Calculated properties

| Compound | Method | Energy relative to the initial configuration [eV] |
|---|---|---|
| Si: silicon with 1 P added and 3 Si removed, in charge state −1, structure f94a6b | PBEsol | -0.15 |
| HfO2: polar orthorhombic HfO2 with 1 La, 1 O and 1 Ta added, and 2 Hf removed, in charge state −2, structure a9087d | PBEsol | -0.41 |